Relaxed structures from a DFT study of N on Si's site at the I3 (T2) stacking fault on (0001) in Si (P63/mmc)

They can include metastable forms, forms that only their symmetry keeps from distorting, and reference structures, such as a clean host or a free molecule. Many lattices were held, and may come from another functional. Learned potentials proposed many of the starting structures, and made any amorphous part.

A periodic cell with the fault and a point defect at one site (1 N and 239 Si atoms, charge +1), relaxed in r2SCAN:
240
Lattice="11.487 -6.632 0 0 13.264 0 0 0 31.6319" pbc="T T T"
Si 5.745 -3.315 0.033
Si 9.575 -3.319 0.032
Si 0.003 0 0.036
Si 3.83 -0.001 0.027
Si 7.657 0 0.036
Si 1.916 3.314 0.027
Si 5.744 3.314 0.028
Si 9.571 3.313 0.032
Si 0.003 6.629 0.033
Si 3.83 6.628 0.036
Si 7.656 6.629 0.032
Si 1.915 9.949 0.032
Si 5.744 -3.312 2.405
Si 9.577 -3.319 2.405
Si 0.006 0.002 2.412
Si 3.829 0.001 2.399
Si 7.653 0.002 2.412
Si 1.917 3.314 2.399
Si 5.743 3.314 2.4
Si 9.569 3.313 2.405
Si 0.004 6.628 2.405
Si 3.829 6.625 2.412
Si 7.654 6.628 2.405
Si 1.915 9.952 2.405
Si 7.659 -4.422 3.198
Si 1.923 -1.101 3.215
Si 5.736 -1.101 3.215
Si 9.572 -1.106 3.197
Si 0.009 2.214 3.214
Si 3.83 2.21 3.2
Si 7.65 2.214 3.215
Si 1.915 5.516 3.214
Si 5.744 5.516 3.215
Si 9.574 5.526 3.197
Si 0.001 8.842 3.198
Si 3.829 8.841 3.197
Si 7.658 -4.421 5.566
Si 1.927 -1.093 5.593
Si 5.731 -1.093 5.593
Si 9.578 -1.108 5.564
Si 0.017 2.215 5.593
Si 3.829 2.21 5.571
Si 7.641 2.215 5.593
Si 1.919 5.509 5.593
Si 5.739 5.509 5.594
Si 9.568 5.524 5.564
Si 0 8.842 5.566
Si 3.829 8.848 5.564
Si 5.743 -3.312 6.365
Si 9.576 -3.318 6.365
Si 3.829 0.036 6.43
Si 7.664 -0.004 6.361
Si 1.945 3.298 6.43
Si 5.712 3.298 6.43
Si 9.569 3.314 6.365
Si 0.004 6.63 6.365
Si 3.829 6.639 6.361
Si 7.655 6.63 6.365
Si 11.481 6.628 6.361
Si 1.914 9.952 6.365
Si 9.571 -3.314 8.731
Si 7.662 -0.002 8.722
Si 11.484 0.001 8.731
Si 9.574 3.318 8.731
Si 3.828 6.637 8.721
Si 7.66 6.633 8.731
Si 11.482 6.63 8.722
Si 1.915 9.946 8.731
Si 5.742 9.946 8.731
Si 3.829 0.033 8.838
Si 1.943 3.3 8.838
Si 5.715 3.3 8.838
Si 7.658 -4.421 9.526
Si 11.479 -4.432 9.529
Si 5.756 -1.106 9.529
Si 9.574 -1.105 9.528
Si 7.666 2.2 9.529
Si 1.92 5.539 9.529
Si 5.738 5.539 9.529
Si 9.571 5.526 9.528
Si 0 8.843 9.526
Si 3.829 8.845 9.528
Si 1.901 12.158 9.529
Si 3.829 2.212 9.855
Si 7.657 -4.42 11.89
Si 9.592 -1.116 11.892
Si 1.938 -1.002 11.884
Si 5.719 -1.001 11.884
Si 0.1 2.181 11.884
N 3.827 2.213 11.914
Si 7.556 2.181 11.883
Si 1.991 5.456 11.884
Si 5.665 5.455 11.883
Si 9.553 5.517 11.892
Si -0.001 8.843 11.89
Si 3.828 8.866 11.892
Si 3.828 0.31 12.584
Si 2.181 3.163 12.584
Si 5.474 3.162 12.583
Si 5.726 -3.253 12.687
Si 9.633 -3.333 12.686
Si 7.676 -0.01 12.697
Si 9.51 3.3 12.686
Si 0.045 6.588 12.687
Si 7.612 6.588 12.686
Si 11.468 6.622 12.697
Si 3.828 6.654 12.697
Si 1.929 10.01 12.686
Si 5.746 -3.302 15.03
Si 9.583 -3.324 15.029
Si -0.001 0 15.041
Si 7.658 0 15.041
Si 3.829 0.082 14.97
Si 1.985 3.276 14.97
Si 5.673 3.276 14.969
Si 9.562 3.307 15.029
Si 0.013 6.628 15.03
Si 3.829 6.633 15.041
Si 7.645 6.628 15.029
Si 1.913 9.962 15.029
Si 3.829 -2.165 15.766
Si 7.668 -2.21 15.827
Si 1.914 1.105 15.843
Si 5.744 1.106 15.843
Si 9.577 1.097 15.827
Si 0.039 4.399 15.766
Si 3.829 4.422 15.843
Si 7.619 4.399 15.765
Si 11.477 4.422 15.827
Si 1.92 7.746 15.827
Si 5.738 7.746 15.827
Si 9.568 7.729 15.827
Si 3.829 -2.185 18.161
Si 7.665 -2.212 18.199
Si 1.916 1.106 18.212
Si 5.743 1.106 18.212
Si 9.577 1.1 18.198
Si 0.023 4.408 18.161
Si 3.83 4.42 18.212
Si 7.636 4.408 18.16
Si 11.481 4.42 18.199
Si 1.918 7.744 18.199
Si 5.742 7.743 18.199
Si 9.569 7.732 18.199
Si 5.738 -3.305 18.979
Si 9.586 -3.316 18.979
Si 3.83 0.003 19.002
Si 7.662 -0.002 18.995
Si 1.918 3.315 19.002
Si 5.742 3.315 19.003
Si 9.56 3.316 18.979
Si 0.007 6.621 18.979
Si 3.83 6.636 18.995
Si 7.652 6.62 18.979
Si 11.484 6.63 18.995
Si 1.922 9.959 18.979
Si 5.739 -3.312 21.337
Si 9.579 -3.315 21.337
Si 7.659 -0.001 21.349
Si 9.567 3.317 21.337
Si 0.002 6.625 21.336
Si 3.829 6.632 21.349
Si 7.657 6.625 21.337
Si 1.919 9.952 21.337
Si -0.001 13.263 21.349
Si 3.829 -0.002 21.355
Si 1.914 3.316 21.354
Si 5.745 3.316 21.355
Si 7.659 -4.422 22.125
Si 5.746 -1.107 22.145
Si 9.575 -1.107 22.141
Si 0 2.209 22.145
Si 3.83 2.21 22.146
Si 7.66 2.209 22.145
Si 1.915 5.527 22.145
Si 5.744 5.527 22.145
Si 9.571 5.525 22.141
Si 0.001 8.842 22.125
Si 3.829 8.844 22.141
Si 1.914 12.158 22.145
Si 7.659 -4.423 24.505
Si 5.745 -1.108 24.518
Si 9.575 -1.107 24.515
Si 0 2.209 24.518
Si 3.83 2.209 24.519
Si 7.66 2.209 24.518
Si 1.915 5.526 24.518
Si 5.745 5.526 24.518
Si 9.572 5.525 24.515
Si 0.001 8.841 24.505
Si 3.83 8.843 24.515
Si 1.915 12.157 24.518
Si 9.571 -3.318 25.315
Si 3.83 -0.002 25.318
Si 7.66 -0.002 25.317
Si 1.915 3.315 25.318
Si 5.745 3.315 25.317
Si 9.575 3.314 25.315
Si 0 6.633 25.315
Si 3.83 6.632 25.317
Si 7.659 6.633 25.315
Si 1.914 9.945 25.315
Si 5.746 9.945 25.315
Si -0.001 13.262 25.317
Si 9.572 -3.317 27.689
Si 3.83 -0.002 27.689
Si 7.66 -0.002 27.689
Si 1.915 3.315 27.689
Si 5.745 3.315 27.689
Si 9.575 3.315 27.689
Si 0 6.631 27.689
Si 3.83 6.631 27.689
Si 7.659 6.631 27.689
Si 1.915 9.945 27.689
Si 5.745 9.945 27.689
Si 0 13.262 27.689
Si 7.659 -4.423 28.492
Si 5.745 -1.107 28.488
Si 9.573 -1.107 28.492
Si 0 2.209 28.488
Si 3.83 2.209 28.488
Si 7.66 2.209 28.488
Si 1.915 5.526 28.489
Si 5.744 5.526 28.489
Si 9.573 5.525 28.492
Si 0.001 8.841 28.492
Si 3.83 8.841 28.492
Si 1.915 12.157 28.488
Si 7.659 -4.423 30.865
Si 1.915 -1.106 30.861
Si 5.745 -1.106 30.861
Si 9.573 -1.107 30.867
Si 0.001 2.208 30.861
Si 3.83 2.209 30.859
Si 7.659 2.208 30.861
Si 1.917 5.525 30.861
Si 5.743 5.525 30.861
Si 9.574 5.526 30.867
Si 0.001 8.841 30.865
Si 3.83 8.841 30.867

A periodic cell with the fault and a point defect at one site (1 N and 239 Si atoms, charge +1), relaxed in r2SCAN:
240
Lattice="11.487 -6.632 0 0 13.264 0 0 0 31.6319" pbc="T T T"
Si 5.74 -3.301 0.033
Si 9.586 -3.318 0.033
Si 7.668 -0.005 0.031
Si 9.559 3.314 0.033
Si 0.01 6.623 0.033
Si 3.829 6.645 0.031
Si 7.649 6.623 0.033
Si 11.477 6.627 0.031
Si 1.919 9.963 0.033
Si 3.829 0.073 0.097
Si 1.976 3.282 0.097
Si 5.682 3.282 0.098
Si 9.64 -3.33 2.394
Si 5.723 -3.25 2.394
Si 7.683 -0.013 2.391
Si 9.506 3.303 2.394
Si 0.047 6.582 2.394
Si 7.613 6.581 2.394
Si 11.465 6.62 2.391
Si 3.83 6.66 2.391
Si 1.937 10.014 2.394
Si 3.831 0.315 2.5
Si 2.188 3.16 2.5
Si 5.471 3.159 2.501
Si 7.659 -4.421 3.191
Si 9.596 -1.117 3.203
Si 1.94 -0.999 3.205
Si 5.722 -0.998 3.206
Si 0.105 2.179 3.205
N 3.831 2.212 3.172
Si 7.556 2.179 3.205
Si 1.997 5.455 3.206
Si 5.665 5.454 3.205
Si 9.553 5.515 3.203
Si 0.001 8.843 3.191
Si 3.831 8.868 3.203
Si 3.832 2.211 5.23
Si 7.66 -4.421 5.556
Si 11.481 -4.432 5.558
Si 5.759 -1.107 5.559
Si 9.577 -1.106 5.564
Si 7.668 2.2 5.558
Si 1.922 5.539 5.559
Si 5.74 5.539 5.558
Si 9.573 5.526 5.564
Si 0.003 8.843 5.556
Si 3.832 8.845 5.564
Si 1.904 12.158 5.558
Si 3.831 0.033 6.249
Si 1.945 3.299 6.249
Si 5.718 3.3 6.249
Si 5.746 -3.318 6.357
Si 9.573 -3.315 6.357
Si 7.664 -0.003 6.367
Si 9.577 3.316 6.357
Si 0.001 6.634 6.358
Si 3.831 6.636 6.367
Si 7.662 6.634 6.357
Si 11.485 6.63 6.367
Si 1.917 9.946 6.357
Si 5.747 -3.313 8.723
Si 9.578 -3.32 8.722
Si 3.831 0.036 8.657
Si 7.666 -0.004 8.727
Si 1.948 3.297 8.657
Si 5.715 3.297 8.657
Si 9.572 3.312 8.722
Si 0.006 6.63 8.723
Si 3.831 6.637 8.728
Si 7.656 6.63 8.722
Si 11.484 6.628 8.727
Si 1.916 9.951 8.722
Si 7.661 -4.422 9.523
Si 1.93 -1.093 9.493
Si 5.733 -1.094 9.494
Si 9.58 -1.109 9.523
Si 0.02 2.215 9.494
Si 3.832 2.21 9.516
Si 7.643 2.215 9.494
Si 1.921 5.508 9.494
Si 5.742 5.508 9.494
Si 9.57 5.523 9.523
Si 0.003 8.842 9.523
Si 3.831 8.848 9.523
Si 7.659 -4.423 11.893
Si 1.925 -1.102 11.874
Si 5.736 -1.102 11.874
Si 9.573 -1.106 11.892
Si 0.01 2.214 11.874
Si 3.83 2.209 11.889
Si 7.651 2.214 11.874
Si 1.916 5.515 11.874
Si 5.745 5.515 11.874
Si 9.575 5.526 11.892
Si 0.001 8.841 11.893
Si 3.83 8.841 11.892
Si 5.744 -3.312 12.68
Si 9.578 -3.319 12.68
Si 0.007 0.002 12.672
Si 3.83 0 12.685
Si 7.653 0.002 12.672
Si 1.917 3.314 12.685
Si 5.743 3.313 12.686
Si 9.569 3.313 12.68
Si 0.005 6.627 12.68
Si 3.83 6.624 12.672
Si 7.655 6.627 12.68
Si 1.916 9.951 12.68
Si 5.744 -3.314 15.034
Si 9.576 -3.319 15.034
Si 0.003 0 15.03
Si 3.829 0 15.039
Si 7.656 0 15.03
Si 1.916 3.314 15.039
Si 5.743 3.314 15.04
Si 9.57 3.313 15.034
Si 0.003 6.629 15.035
Si 3.829 6.628 15.03
Si 7.656 6.629 15.034
Si 1.915 9.95 15.034
Si 3.829 -2.211 15.833
Si 7.659 -2.211 15.827
Si 1.914 1.104 15.833
Si 5.744 1.104 15.834
Si 9.573 1.102 15.827
Si 0.001 4.419 15.833
Si 3.829 4.421 15.834
Si 7.657 4.42 15.833
Si 11.485 4.421 15.827
Si 1.916 7.737 15.827
Si 5.742 7.737 15.827
Si 9.572 7.734 15.827
Si 7.657 -2.212 18.204
Si 11.485 -2.212 18.209
Si 1.912 1.104 18.209
Si 5.743 1.104 18.209
Si 9.571 1.104 18.204
Si 3.828 4.421 18.209
Si 7.657 4.42 18.209
Si 11.485 4.42 18.204
Si 1.913 7.736 18.204
Si 5.742 7.736 18.204
Si 9.571 7.736 18.204
Si 3.828 11.051 18.209
Si 9.57 -3.317 19.003
Si 3.828 -0.001 19.003
Si 7.658 -0.002 19.002
Si 11.485 0 19.003
Si 1.913 3.315 19.003
Si 5.743 3.315 19.003
Si 9.572 3.315 19.003
Si 3.828 6.633 19.002
Si 7.657 6.632 19.003
Si 11.484 6.63 19.002
Si 1.913 9.946 19.003
Si 5.743 9.946 19.002
Si 9.569 -3.316 21.359
Si 3.827 -0.001 21.357
Si 7.658 -0.002 21.357
Si 11.484 0.001 21.359
Si 1.912 3.316 21.357
Si 5.742 3.316 21.357
Si 9.572 3.316 21.359
Si 3.827 6.634 21.357
Si 7.657 6.633 21.359
Si 11.483 6.63 21.357
Si 1.912 9.946 21.359
Si 5.742 9.946 21.358
Si 3.827 2.21 22.15
Si 7.656 -4.421 22.158
Si 11.484 -4.423 22.151
Si 5.743 -1.106 22.151
Si 9.572 -1.106 22.159
Si 7.658 2.209 22.151
Si 11.485 2.21 22.158
Si 1.913 5.528 22.151
Si 5.741 5.528 22.151
Si 9.57 5.526 22.159
Si 3.827 8.843 22.159
Si 1.911 12.158 22.151
Si 7.656 -4.42 24.535
Si 11.483 -4.422 24.524
Si 5.745 -1.105 24.524
Si 9.571 -1.104 24.537
Si 3.828 2.212 24.523
Si 7.659 2.21 24.524
Si 11.485 2.211 24.535
Si 1.914 5.53 24.524
Si 5.741 5.531 24.524
Si 9.571 5.528 24.536
Si 3.828 8.844 24.537
Si 1.91 12.159 24.524
Si 5.743 -3.311 25.335
Si 9.573 -3.317 25.334
Si 0.001 0.003 25.335
Si 3.827 -0.002 25.315
Si 7.654 0.002 25.335
Si 1.91 3.318 25.315
Si 5.745 3.319 25.315
Si 9.568 3.314 25.334
Si 0.002 6.632 25.335
Si 3.827 6.63 25.335
Si 7.653 6.632 25.334
Si 1.912 9.952 25.334
Si 5.743 -3.308 27.708
Si 9.577 -3.319 27.708
Si 0.005 0.005 27.711
Si 3.828 -0.004 27.682
Si 7.651 0.005 27.711
Si 1.909 3.32 27.682
Si 5.747 3.32 27.682
Si 9.566 3.313 27.708
Si 0.006 6.631 27.709
Si 3.828 6.626 27.711
Si 7.65 6.63 27.708
Si 1.913 9.956 27.708
Si 3.829 2.212 28.446
Si 7.657 -4.42 28.505
Si 1.924 -1.094 28.517
Si 5.733 -1.094 28.517
Si 9.572 -1.104 28.495
Si 0.013 2.216 28.517
Si 7.644 2.216 28.517
Si 1.917 5.514 28.517
Si 5.74 5.514 28.517
Si 9.572 5.528 28.495
Si -0.001 8.844 28.505
Si 3.828 8.844 28.495
Si 3.83 2.212 30.798
Si 7.658 -4.42 30.876
Si 1.93 -1.081 30.898
Si 5.729 -1.081 30.898
Si 9.581 -1.108 30.862
Si 0.027 2.213 30.898
Si 7.631 2.213 30.898
Si 1.927 5.504 30.898
Si 5.732 5.504 30.898
Si 9.565 5.523 30.861
Si 0.001 8.844 30.876
Si 3.83 8.853 30.861

A periodic cell with the fault and a point defect at one site (1 N and 239 Si atoms, charge +1), relaxed in r2SCAN:
240
Lattice="11.487 -6.632 0 0 13.264 0 0 0 31.6319" pbc="T T T"
Si 9.597 -3.422 0.037
Si 5.723 -3.303 0.035
N 0 0 0.004
Si 3.726 0.032 0.037
Si 7.659 0 0.022
Si 1.892 3.211 0.037
Si 5.766 3.329 0.035
Si 9.653 3.389 0.037
Si 0.001 6.607 0.035
Si 3.83 6.632 0.023
Si 7.762 6.665 0.037
Si 1.835 10.021 0.037
Si 0.001 0 2.061
Si 5.742 -3.315 2.395
Si 9.561 -3.315 2.39
Si 3.837 0.011 2.39
Si 7.659 0 2.388
Si 1.928 3.317 2.39
Si 5.747 3.317 2.395
Si 9.579 3.304 2.39
Si 0.001 6.63 2.395
Si 3.83 6.632 2.388
Si 7.651 6.643 2.39
Si 1.91 9.936 2.39
Si 1.887 -1.089 3.081
Si 0.001 2.177 3.081
Si 9.602 5.543 3.081
Si 7.655 -4.419 3.198
Si 5.746 -1.106 3.188
Si 9.573 -1.103 3.188
Si 3.834 2.213 3.198
Si 7.658 2.21 3.188
Si 1.916 5.529 3.188
Si 5.743 5.526 3.188
Si 0.001 8.838 3.198
Si 3.832 8.842 3.189
Si 1.884 -1.087 5.489
Si 0.001 2.174 5.489
Si 9.605 5.545 5.489
Si 7.653 -4.418 5.559
Si 5.741 -1.103 5.554
Si 9.573 -1.109 5.555
Si 3.836 2.214 5.559
Si 7.663 2.212 5.554
Si 1.916 5.523 5.554
Si 5.748 5.53 5.554
Si 0.001 8.836 5.559
Si 3.826 8.844 5.555
Si 9.586 -3.329 6.326
Si 0.001 0 6.349
Si 3.812 -0.005 6.327
Si 1.902 3.303 6.326
Si 9.578 3.334 6.326
Si 7.676 6.627 6.326
Si 1.911 9.966 6.327
Si 5.739 -3.313 6.356
Si 7.658 0 6.355
Si 5.749 3.319 6.356
Si 0.001 6.626 6.356
Si 3.83 6.632 6.355
Si 5.744 -3.316 8.723
Si 9.581 -3.321 8.705
Si 0 0 8.72
Si 3.821 -0.005 8.705
Si 7.658 0 8.722
Si 1.906 3.311 8.705
Si 5.743 3.316 8.723
Si 9.573 3.326 8.705
Si 0 6.632 8.723
Si 3.829 6.632 8.722
Si 7.667 6.627 8.704
Si 1.915 9.958 8.705
Si 7.664 -4.424 9.507
Si 1.913 -1.104 9.52
Si 5.74 -1.103 9.515
Si 9.573 -1.11 9.515
Si 0.001 2.209 9.52
Si 3.824 2.208 9.507
Si 7.662 2.213 9.514
Si 1.915 5.522 9.514
Si 5.748 5.529 9.514
Si 9.574 5.528 9.52
Si 0 8.849 9.507
Si 3.826 8.846 9.515
Si 7.66 -4.423 11.884
Si 1.914 -1.105 11.893
Si 5.741 -1.104 11.889
Si 9.572 -1.108 11.889
Si 0 2.21 11.893
Si 3.827 2.209 11.884
Si 7.66 2.212 11.889
Si 1.915 5.524 11.889
Si 5.746 5.528 11.889
Si 9.573 5.527 11.893
Si 0 8.845 11.884
Si 3.827 8.844 11.889
Si 5.744 -3.317 12.682
Si 9.571 -3.317 12.687
Si 0 0 12.689
Si 3.828 0.001 12.687
Si 7.658 0 12.683
Si 1.915 3.315 12.687
Si 5.743 3.315 12.682
Si 9.573 3.316 12.687
Si 0 6.632 12.682
Si 3.829 6.632 12.683
Si 7.658 6.633 12.687
Si 1.913 9.948 12.687
Si 5.744 -3.316 15.038
Si 9.571 -3.316 15.042
Si 0 0 15.042
Si 3.83 0.001 15.042
Si 7.658 0 15.039
Si 1.915 3.316 15.042
Si 5.743 3.316 15.038
Si 9.573 3.315 15.042
Si 0 6.633 15.038
Si 3.829 6.632 15.039
Si 7.657 6.633 15.042
Si 1.914 9.947 15.042
Si 9.572 -5.526 15.837
Si 3.83 -2.211 15.836
Si 7.656 -2.21 15.836
Si 1.915 1.105 15.836
Si 5.744 1.106 15.836
Si 9.572 1.104 15.836
Si 0 4.422 15.836
Si 3.83 4.422 15.836
Si 7.657 4.421 15.836
Si 1.914 7.736 15.836
Si 5.742 7.738 15.836
Si 0 11.053 15.837
Si 9.571 -5.526 18.211
Si 3.83 -2.211 18.213
Si 7.655 -2.21 18.213
Si 1.915 1.106 18.211
Si 5.745 1.107 18.213
Si 9.573 1.103 18.213
Si 0 4.423 18.213
Si 3.831 4.422 18.213
Si 7.656 4.421 18.213
Si 1.914 7.735 18.213
Si 5.741 7.739 18.213
Si 0 11.053 18.211
Si 5.743 -3.316 19.014
Si 9.57 -3.315 19.005
Si 0 0 19.005
Si 3.831 0.001 19.005
Si 7.658 0 19.012
Si 1.916 3.317 19.005
Si 5.743 3.316 19.014
Si 9.572 3.314 19.005
Si 0 6.632 19.014
Si 3.829 6.632 19.012
Si 7.656 6.633 19.005
Si 1.914 9.946 19.005
Si 5.743 -3.316 21.372
Si 9.569 -3.315 21.359
Si 0 0 21.358
Si 3.831 0.002 21.359
Si 7.658 0 21.368
Si 1.917 3.317 21.359
Si 5.743 3.316 21.372
Si 9.573 3.313 21.359
Si 0 6.632 21.372
Si 3.829 6.632 21.368
Si 7.655 6.634 21.359
Si 1.913 9.945 21.359
Si 1.917 -1.107 22.145
Si 0 2.214 22.145
Si 9.569 5.525 22.145
Si 7.66 -4.423 22.165
Si 5.741 -1.103 22.165
Si 9.571 -1.108 22.164
Si 3.826 2.209 22.165
Si 7.661 2.212 22.164
Si 1.915 5.524 22.164
Si 5.746 5.529 22.164
Si 0 8.846 22.165
Si 3.825 8.844 22.164
Si 7.664 -4.424 24.543
Si 1.92 -1.108 24.515
Si 5.738 -1.101 24.541
Si 9.572 -1.112 24.54
Si 0 2.217 24.515
Si 3.823 2.208 24.543
Si 7.665 2.214 24.54
Si 1.915 5.52 24.54
Si 5.749 5.531 24.54
Si 9.568 5.524 24.515
Si 3.823 8.846 24.541
Si 0 8.85 24.543
Si 5.744 -3.316 25.327
Si 9.582 -3.325 25.349
Si 0 0 25.277
Si 3.816 -0.004 25.349
Si 7.658 0 25.336
Si 1.904 3.307 25.349
Si 5.743 3.316 25.327
Si 9.576 3.33 25.349
Si 0 6.632 25.327
Si 3.829 6.632 25.336
Si 7.671 6.628 25.349
Si 1.911 9.962 25.349
Si 0 0 27.629
Si 5.736 -3.311 27.693
Si 9.587 -3.338 27.73
Si 3.803 -0.001 27.73
Si 7.658 0 27.707
Si 1.9 3.294 27.73
Si 5.752 3.321 27.693
Si 9.585 3.34 27.73
Si 0 6.623 27.693
Si 3.829 6.632 27.707
Si 7.685 6.631 27.73
Si 1.903 9.972 27.73
Si 7.649 -4.415 28.495
Si 5.731 -1.102 28.496
Si 9.577 -1.118 28.496
Si 3.84 2.217 28.495
Si 7.668 2.221 28.496
Si 1.911 5.514 28.496
Si 5.757 5.53 28.496
Si 0.001 8.831 28.495
Si 3.82 8.853 28.496
Si 1.854 -1.069 28.56
Si 0.001 2.14 28.561
Si 9.634 5.562 28.561
Si 7.635 -4.407 30.855
Si 9.595 -1.17 30.858
Si 5.678 -1.091 30.858
Si 3.853 2.224 30.855
Si 7.705 2.262 30.857
Si 1.895 5.462 30.858
Si 5.811 5.541 30.857
Si 0.001 8.816 30.855
Si 3.784 8.894 30.858
Si 1.643 -0.948 30.964
Si 0.001 1.897 30.964
Si 9.846 5.684 30.964
